First-principles data

compound  symmetry  theory  hole density of states mass [m_e]  effective density of valence states at 300 K [per cm³]  distance to the next valence band of its spin [eV]
InCrS3  #11  r²SCAN+rVV10  1.5  4.4e+19  0.33